Simulation summary

Crystal  Symmetry  System  Theory  Remark  Result
M-holmium orthotantalate  -  -  G0W0@r2SCAN  4f levels left out  lowest direct Eg^QP (G0W0 from r2SCAN) 6.53 eV; direct QP gap minus fundamental QP gap (G_0W_0 from r2SCAN) 0.16 eV
Nb2W7C8O2  R3m  (10-11)-oriented surface  DFT (r2SCAN)  -  surface energy σ 3.12 J/m2